According to r2SCAN, the holmium chromium carbide Ho2Cr2C3 (#12) (remark: 4f moments left out) has a net magnetic moment μ of 0.00 Bohr magnetons per atom.
At the r2SCAN level, CaNiSn2 intermetallic (#63) shows a net magnetic moment μ of 0.00 Bohr magnetons per atom.
According to r2SCAN+rVV10, Rb3CuSe2 (R-3c) has a net magnetic moment μ of 0.00 Bohr magnetons per atom.
According to r2SCAN+U, Rb2Cu9CdV6O26 (#6) (remark: the magnetic order is undecided) has a net magnetic moment μ of 0.02 Bohr magnetons per atom.
According to r2SCAN, the cerium zinc germanide CeZnGe (#194) (remark: the magnetic order is undecided) has a net magnetic moment μ of 0.00 Bohr magnetons per atom.
According to r2SCAN, the manganese nickel arsenide MnNi7As2 (#139) has a net magnetic moment μ of 0.00 Bohr magnetons per atom.
At the r2SCAN+rVV10 level, ScNi4In (F-43m) shows a net magnetic moment μ of 0.00 Bohr magnetons per atom.
At the r2SCAN level, the zirconium vanadium nitride ZrVN (#129) shows a net magnetic moment μ of 0.00 Bohr magnetons per atom.
According to HSE06, wurtzite LiBr (#186) has a net magnetic moment μ of 0.00 Bohr magnetons per atom.
According to r2SCAN, the barium tin nitride Ba3Sn2N2 (#11) has a net magnetic moment μ of 0.00 Bohr magnetons per atom.
According to rev-vdW-DF2, the strontium ruthenium arsenide SrRu2As2 (#139) has a net magnetic moment μ of 0.00 Bohr magnetons per atom.
At the r2SCANh level, ordered Ge0.125Si0.875 (#215) shows a net magnetic moment μ of 0.00 Bohr magnetons per atom.
According to r2SCAN, the zirconium cobalt antimonide Zr6CoSb2 (#189) has a net magnetic moment μ of 0.00 Bohr magnetons per atom.
At the r2SCAN level, the titanium vanadium nitride TiV2N (#129) shows a net magnetic moment μ of 0.00 Bohr magnetons per atom.
At the r2SCAN level, the yttrium zirconium nitride YZr4N6 (#12) shows a net magnetic moment μ of 0.00 Bohr magnetons per atom.
At the r2SCAN level, HfIrSn intermetallic (#189) shows a net magnetic moment μ of 0.00 Bohr magnetons per atom.
At the r2SCAN+rVV10 level, Ag2HgGeTeSe3 (#8) shows a net magnetic moment μ of 0.00 Bohr magnetons per atom.
According to r2SCAN, β-Li3PO4 has a net magnetic moment μ of 0.00 Bohr magnetons per atom.
According to r2SCAN+rVV10, the cesium neodymium mercury selenide CsNdHgSe3 (#63) (remark: 4f moments left out) has a net magnetic moment μ of 0.00 Bohr magnetons per atom.
According to r2SCAN, CuAl5S8 (F-43m) has a net magnetic moment μ of 0.00 Bohr magnetons per atom.
At the r2SCAN level, Lu3Al intermetallic (#194) (remark: the magnetic order is undecided) shows a net magnetic moment μ of 0.13 Bohr magnetons per atom.
According to r2SCAN, Fe2Pt intermetallic (#141) has a net magnetic moment μ of 2.12 Bohr magnetons per atom.
According to r2SCAN, the barium palladium tin arsenide BaPd2SnAs (#139) has a net magnetic moment μ of 0.00 Bohr magnetons per atom.
At the r2SCAN+D4 level, Ce2SeF4 (#166) (remark: the magnetic order is undecided) shows a net magnetic moment μ of 0.00 Bohr magnetons per atom.
According to r2SCAN+rVV10, the bismuth iron oxide BiFeO (#13) has a net magnetic moment μ of 0.00 Bohr magnetons per atom.
According to r2SCAN, Ca3ErPd4 (Im-3m) (remark: 4f moments left out) has a net magnetic moment μ of 0.00 Bohr magnetons per atom.
According to r2SCAN+rVV10, 1T-HfS2 (#164) has a net magnetic moment μ of 0.00 Bohr magnetons per atom.
According to r2SCAN+rVV10, the lead tin telluride PbSnTe2 (#123) has a net magnetic moment μ of 0.00 Bohr magnetons per atom.
At the r2SCAN+rVV10 level, Co2SbTe2 (#194) shows a net magnetic moment μ of 0.00 Bohr magnetons per atom.
According to r2SCAN, Sc3SiN2 (P63/mmc) has a net magnetic moment μ of 0.00 Bohr magnetons per atom.
According to HSE06, Zn4Se3S (P-43m) has a net magnetic moment μ of 0.00 Bohr magnetons per atom.
At the r2SCAN+rVV10 level, the silver tantalum tungsten oxide AgTaWO6 (#46) shows a net magnetic moment μ of 0.00 Bohr magnetons per atom.